PBEsol at r2SCAN's lattice predicts that S incorporated on the P sublattice neighboring N incorporated on the P sublattice in zinc-blende gallium monophosphide in F4̄3m, #216 (charge +1, Cs symmetry) has a mean bond length d_N–Ga from the defect N to its 4 nearest Ga atoms (64-atom host supercell, 1×1×1 k-mesh) of 2.060 Å.